Simulation summary

At the r²SCAN level, BaAu₂AgGa [I4̄m2, No. 119] shows an atomic volume of 23.9 A^3/atom.
At the PET-OMat-S (machine-learned potential) level, the (100) face of CaFeIrP₂ [I4̄m2, No. 119] (film 7.8 angstroms in thickness) (remark: doubtful: the cells may differ in a second way, such as a distortion that only some of them made, so their differences needn't come from the stated change) shows a surface energy of 1.18 J/m².
At the GGA-PBEsol level, Zn substituting for Sn (site 3 of 3) in Mg6Sn5Bi [C2/m] (1 in 10) shows a substitutional energy of 0.35 eV.
According to GGA-PBEsol, Ca8RhAg2 [C2/m] has an atomic volume of 29.3 A^3/atom.